Simulation summary

Compound & System & Method & Remark & Result \\
\hline
bare (100) face of TiN & reaction [C5H7O2]* + TiCl4 → Cl* + [C5H7O2]TiCl3* at a full inhibitor layer of acetylacetone (enol) (bound by Hacac → C5H7O2* + ½ H2; 3.4 per nm²), surface cell area 1.78 nm², p = 10 Pa & transition-state theory on rev-vdW-DF2//r2SCAN+rVV10 & not checked against measurements; from a constrained structure, not a true saddle; in the adsorbed product the ligand only bridges to the surface; other bonds change too; the top may be a constrained point on the way into the layer; with estimated vibrations & log10(k_−1/s⁻¹) for the reverse step at 250 °C 0.2 \\
amorphous Al$_{2}$O$_{3}$ with 7.2×10¹⁴ OH/cm² & reaction O-H* + SiH3Me → O-SiH2Me* + H2 (SiH3Me = methylsilane), surface cell area 1.11 nm², p = 10 Pa & transition-state theory on HSE06-D3(BJ)//r2SCAN+rVV10 & r2SCAN+rVV10 missed its lab check on sticking probabilities; a higher saddle may lie on the way; one patch of a glass that a learned potential made; other bonds change too; the slab has a lower form & log10(k_−1/s⁻¹) for the reverse step at 250 °C 0.6; decadic logarithm of the reaction probability per incident molecule at 250 °C -6.7 \\
clean W(110) surface & reaction Hthd → C11H19O2* + H* (in which further bonds part too; Hthd = 2,2,6,6-tetramethyl-3,5-heptanedione (enol)), surface cell area 1.48 nm², p = 10 Pa & transition-state theory on optB88-vdW//r2SCAN+rVV10 & r2SCAN+rVV10 missed its lab check on sticking probabilities; other bonds change too & log10(k_−1/s⁻¹) for the reverse step at 250 °C 3.0 \\
amorphous HfO$_{2}$ with 6.7×10¹⁴ OH/cm² & reaction [C4H9S]* + Hf(MeCp)2Me2 → Me* + [C4H9S]Hf(MeCp)2Me (Hf(MeCp)2Me2 = dimethylbis(methylcyclopentadienyl)hafnium) at a full inhibitor layer of butanethiol (bound by BuSH + OH* → C4H9S* + H2O; 3.3 per nm²), surface cell area 1.19 nm², p = 10 Pa & transition-state theory on r2SCAN+rVV10 & not checked against measurements; an unconfirmed saddle; in the adsorbed product the ligand only bridges to the surface; one patch of a glass that a learned potential made; with estimated vibrations & log10(k_−1/s⁻¹) for the reverse step at 250 °C 12.0 \\
clean Cu(111) surface & reaction HfCp(NMe2)3 → C11H22HfN3* + H* (by C-H scission; HfCp(NMe2)3 = (cyclopentadienyl)tris(dimethylamido)hafnium) at a full inhibitor layer of 1,3-dimethylimidazol-2-ylidene (bound by IMe → C5H7N2* + ½ H2; 3.4 per nm²), surface cell area 1.48 nm², p = 10 Pa & transition-state theory on r2SCAN+rVV10 & not checked against measurements; a product has no bond to the surface, and might desorb; the inhibitors move aside, over an unknown barrier; with estimated vibrations & log10(k_−1/s⁻¹) for the reverse step at 250 °C 7.3 \\
amorphous SiO$_{2}$ with 4.1×10¹⁴ OH/cm² & reaction O-H* + Si(NCO)4 → O-Si(NCO)3* + HNCO, surface cell area 1.45 nm², p = 10 Pa & transition-state theory on ωB97M-V//r2SCAN+rVV10 & r2SCAN+rVV10 missed its lab check on sticking probabilities; one patch of a glass that a learned potential made; the slab has a lower form & log10(k_−1/s⁻¹) for the reverse step at 250 °C -0.8; decadic logarithm of the reaction probability per incident molecule at 250 °C -10.9 \\
bare Mo(110) & reaction MoOCl4 → MoOCl3* + Cl* at a full inhibitor layer of butylphosphonic acid (bound by BuPO3H2 → PC4H10O3* + ½ H2; 5.9 per nm²), less one molecule per cell,, 1.54 nm² cell, gas at 10 Pa & transition-state theory on optB88-vdW//r2SCAN+rVV10 & not checked against measurements; a product has no bond to the surface, and might desorb; each molecule is taken to wait as the bound ion; from a constrained structure, not a true saddle; the inhibitors move aside, over an unknown barrier; the reference layer relaxed to a lower form; the top may be a constrained point on the way into the layer; with estimated vibrations & log10(k_−1/s⁻¹) for the reverse step at 400 °C 2.5 \\
clean Ru(0001) surface & reaction [C2H3O2]* + TiCl4 → Cl* + [C2H3O2]TiCl3* at a full inhibitor layer of acetic acid (bound by AcOH → C2H3O2* + ½ H2; 7.6 per nm²), surface cell area 1.57 nm², p = 10 Pa & transition-state theory on rev-vdW-DF2//r2SCAN+rVV10 & not checked against measurements; a chelated product may be lower; a product has no bond to the surface, and might desorb; with estimated vibrations & log10(k_−1/s⁻¹) for the reverse step at 250 °C -11.8 \\
AlN(0001) fully covered by NH$_{2}$ and NH$_{3}$ in a 3:1 ratio, one per top Al site & reaction N-H* + HfCpCl3 → N-Hf(C5H5)Cl2* + HCl (HfCpCl3 = trichloro(cyclopentadienyl)hafnium), surface cell area 1.00 nm², p = 10 Pa & transition-state theory on r2SCAN+rVV10 & this method missed its lab check on sticking probabilities; the adsorbed by-product has given its proton to another atom; the polar slab has an unscreened field & log10(k_−1/s⁻¹) for the reverse step at 250 °C 9.2 \\
amorphous Si$_{3}$N$_{4}$, surface groups: 4.3 NH$_{2}$/nm² + 4.3 NH/nm² & reaction NH2* + FC6H4NH2 → C6H5FN* + NH3, surface cell area 1.16 nm², p = 10 Pa & transition-state theory on r2SCAN+rVV10 & this method missed its lab check on sticking probabilities; its edge-sharing tetrahedra may be unusually reactive; one patch of a glass that a learned potential made; the slab has a lower form; with estimated vibrations & log10(k_−1/s⁻¹) for the reverse step at 250 °C -3.8; decadic logarithm of the reaction probability per incident molecule at 250 °C -15.1 \\
amorphous WO3 with 4.1 OH per nm² (a model of tungsten's native oxide) & reaction O-H* + MoCl5 → O-MoCl4* + HCl at a full inhibitor layer of bis(dimethylamino)dimethylsilane (bound by SiMe2(NMe2)2 + 2 H* → SiC4H13N* + C2H7N; 2.0 per nm²), less one molecule per cell,, 1.46 nm² cell, gas at 10 Pa & transition-state theory on r2SCAN+rVV10 & not checked against measurements; a product has no bond to the surface, and might desorb; a structure isn't fully relaxed; a surface atom is drawn up, over an unknown barrier; from a constrained structure, not a true saddle; one patch of a glass that a learned potential made; with estimated vibrations & log10(k_−1/s⁻¹) for the reverse step at 400 °C 10.6 \\
wurtzite CoO(0001) with 5.7 bridging OH per nm² (a model of cobalt's native oxide) & reaction C6H6N* + H2 → aniline + H* at a full inhibitor layer of aniline (bound by aniline + OH* → C6H6N* + H2O; 3.6 per nm²), 1.40 nm² cell, gas at 10 Pa & transition-state theory on r2SCAN+rVV10 & this method missed its lab check on layers' densities and losses; the reference surface relaxed to a lower form; the surface rearranged as it relaxed & log10(k_−1/s⁻¹) for the reverse step at 250 °C 10.4; Arrhenius activation energy of the gaseous product's desorption step, 250 °C 0.91 eV; log10 of the pre-exponential of the product desorption step in s⁻¹ at 250 °C 18.0; log10 of the desorption rate constant of the gaseous product in s⁻¹ at 250 °C 9.2; decadic logarithm of the reaction probability per incident molecule at 250 °C -8.2 \\